Calculated properties

r2SCAN predicts that the (112) surface of SrZnF4 (I41/a) (ending in F over 2 F) has a filled surface states above valence top of 0.88 eV and a tensile surface stress averaged over directions of 0.7 N/m.
r2SCAN predicts that the Ga3Sr3SbSi2O14 (10-10) surface (P321, trigonal) (O termination above Sr) has a filled surface states above valence top of 1.34 eV and a tensile surface stress averaged over directions of -0.7 N/m.
r2SCAN+rVV10 predicts that the CsOH·3H2O (100) surface (P21/c, monoclinic) (half a layer of H termination above half a layer of O, half a layer of H and 2 H) has a filled surface states above valence top of 0.66 eV and a tensile surface stress averaged over directions of 0.3 N/m.
r2SCAN predicts that the B3 MgS (100) surface (half a layer of Mg termination above S) has a filled surface states above valence top of 0.17 eV, an empty surface states below conduction bottom of 0.44 eV and a tensile surface stress averaged over directions of -0.4 N/m.
r2SCAN gives the (011) surface of Na2CrO4·4H2O (P21/c) (ending in H over half a plane of O, half a plane of O, H, NaH2 and OH2) a filled surface states above valence top of 0.91 eV and a tensile surface stress averaged over directions of 0.1 N/m.
r2SCAN gives the BaNO3Cl (101) surface (Pnma, orthorhombic) (Cl termination above Ba) a filled surface states above valence top of 0.38 eV, an empty surface states below conduction bottom of 0.21 eV and a tensile surface stress averaged over directions of 0.4 N/m.
r2SCAN gives the fluoro-tremolite Mg5Ca2Si8O22F2 (010) surface (half a layer of O termination above Ca) a filled surface states above valence top of 0.85 eV, an empty surface states below conduction bottom of 0.48 eV and a tensile surface stress averaged over directions of 1.2 N/m.
r2SCAN+rVV10 gives the As2S5 (100) surface (Fdd2, orthorhombic) (S (out of AsS) termination above As (out of AsS) and S) a filled surface states above valence top of 0.32 eV, an empty surface states below conduction bottom of 0.16 eV and a tensile surface stress averaged over directions of 0.0 N/m.
r2SCAN+rVV10 gives the (100) surface of C2H12N6O6S2Zn (Fdd2) (ending in H over N (out of NO), 2 H (out of H3N), CNS (out of CNSO), O (out of CNSO), O, H, HN (out of H3N), O (out of NO), H, ZnH2 and NO) a filled surface states above valence top of 0.29 eV, an empty surface states below conduction bottom of 0.25 eV and a tensile surface stress averaged over directions of 0.2 N/m.
r2SCAN predicts that the NbBaF7 (10-1) surface (P21/m, monoclinic) (F termination above 2 F, F, Nb, Ba and 2 F) has a filled surface states above valence top of 0.52 eV and a tensile surface stress averaged over directions of 0.5 N/m.
r2SCAN gives the (110) surface of Ca3Ni2O7 (Cmc21) (ending in O (out of CaO) over Ca (out of CaO) and O) a filled surface states above valence top of 0.11 eV and a tensile surface stress averaged over directions of 0.8 N/m.
r2SCAN gives the hexagonal perovskite Ru2LaBa3O9 (0001) surface (half a layer of La termination above 3 O) a filled surface states above valence top of 0.17 eV and a tensile surface stress averaged over directions of 0.7 N/m.
r2SCAN predicts that the Sb3O4Cl (210) surface (P2/c, monoclinic) (SbOCl termination above Sb) has a filled surface states above valence top of 0.23 eV and a tensile surface stress averaged over directions of -0.2 N/m.
r2SCAN+U predicts that the Cs3CoN6O12 (111) surface (Fm-3, cubic) (half a layer of Cs termination above 3 O) has a filled surface states above valence top of 0.17 eV and a tensile surface stress averaged over directions of 0.1 N/m.
r2SCAN predicts that the (110) surface of BaYF5 (C2/c) (ending in F over Ba) has a filled surface states above valence top of 0.33 eV and a tensile surface stress averaged over directions of 0.8 N/m.
r2SCAN gives the (10-10) surface of NaBeAs (P63/mmc) (ending in half a plane of Na over BeAs) a filled surface states above valence top of 0.15 eV and a tensile surface stress averaged over directions of -0.2 N/m.
r2SCAN+rVV10 predicts that the C12H8Ca2O6 (011) surface (P21/c, monoclinic) (O (out of HO) termination above H, H (out of HO) and O) has a filled surface states above valence top of 0.15 eV and a tensile surface stress averaged over directions of -0.1 N/m.
r2SCAN+U gives the CrFeMgO4 (110) surface (Imma, orthorhombic) (half a layer of Mg termination above 2 O) a filled surface states above valence top of 0.17 eV and a tensile surface stress averaged over directions of 1.0 N/m.
r2SCAN predicts that the InNiLa3S7 (10-10) surface (P63, hexagonal) (S termination above S and La) has a filled surface states above valence top of 0.21 eV, an empty surface states below conduction bottom of 0.24 eV and a tensile surface stress averaged over directions of 1.4 N/m.
r2SCAN predicts that the (100) surface of InAlN2 (Pna21) (ending in InN over Al) has a filled surface states above valence top of 0.46 eV, an empty surface states below conduction bottom of 0.22 eV and a tensile surface stress averaged over directions of -1.3 N/m.
r2SCAN+rVV10 predicts that the (100) surface of NH4Sn(SO4)F (P21/c) (ending in F (out of HSF) over Sn, H, O, NHO2, HS (out of HSF) and H) has a filled surface states above valence top of 0.28 eV, an empty surface states below conduction bottom of 1.07 eV and a tensile surface stress averaged over directions of 0.0 N/m.
r2SCAN predicts that the (10-11) surface of LiMg4Os2H13 (P63/mmc) (ending in MgH over MgH3) has a filled surface states above valence top of 0.27 eV, an empty surface states below conduction bottom of 1.19 eV and a tensile surface stress averaged over directions of 0.3 N/m.
r2SCAN predicts that the zircon-type LuAsO4 (110) surface (2 O termination above LuAs) has a filled surface states above valence top of 0.51 eV and a tensile surface stress averaged over directions of 2.0 N/m.
r2SCAN gives the Ag3N5O6 (100) surface (Cmc21, orthorhombic) (O termination above NO) a filled surface states above valence top of 0.33 eV and a tensile surface stress averaged over directions of -0.2 N/m.